Computed values

compound & symmetry & method & largest local d moment surviving at long times in the paramagnet [Bohr magnetons] & highest instantaneous on-site magnetic moment of the d electrons [Bohr magnetons] \\
\hline
intermetallic CoPd$_{3}$ & P4/mmm & PBEsol+DMFT & 1.900 & 2.021 \\